Computed values

N replacing O neighboring S replacing O (N(O)–S(O)) in m-HfO₂ was studied in PBE0 (remark: N_O–S_O(+7) has rearranged away from the named sites; N_O–S_O(+7) may not be converged; the host may rearrange around N_O(+3); a level of N_O–S_O may be missing), where its binding energy for N(O)••• + S(O)•••• ⇌ (N(O)-S(O))••••••• (positive if bound) equals 1.18 eV.